C12H10CdCl2N6S2 [#13] was studied in r2SCAN+rVV10, where its calculated smallest direct band-gap energy E_g,dir equals 0.76 eV.
Fr4Ag6S5 [P31m] was studied in r2SCAN+rVV10, where its calculated smallest direct band-gap energy E_g,dir equals 2.63 eV, its bandgap calculated with spin–orbit coupling (SOC) equals 2.45 eV and its calculated SOC-corrected minimum direct gap equals 2.61 eV.
Within r2SCAN+rVV10, LuSeBr [Pmmn] is found to have a calculated smallest direct band-gap energy E_g,dir of 2.57 eV.
Within r2SCAN+U, CeTaV2O6 [R3] is found to have a calculated smallest direct band-gap energy E_g,dir of 1.60 eV and a bandgap calculated with spin–orbit coupling (SOC) of 1.52 eV.
Within HSE, KBr2F11 [#140] is found to have a calculated smallest direct band-gap energy E_g,dir of 4.46 eV and a bandgap calculated with spin–orbit coupling (SOC) of 4.43 eV.
KAc2Cl7 [#166] was studied in HSE, where its calculated smallest direct band-gap energy E_g,dir equals 6.38 eV, its bandgap calculated with spin–orbit coupling (SOC) equals 6.37 eV and its calculated SOC-corrected minimum direct gap equals 6.38 eV.
Within HSE, C19H12ClF3O3 [P-1] is found to have a calculated smallest direct band-gap energy E_g,dir of 2.92 eV and a bandgap calculated with spin–orbit coupling (SOC) of 2.86 eV.
Within GW (G0W0 from r2SCAN), double perovskite Ba2InTaO6 is found to have a calculated smallest direct band-gap energy E_g,dir of 6.38 eV, a quasiparticle residue at the top of the valence band of 0.76, a renormalisation factor Z at the conduction-band minimum of 0.81, a bandgap calculated with spin–orbit coupling (SOC) of 6.30 eV and a calculated SOC-corrected minimum direct gap of 6.30 eV.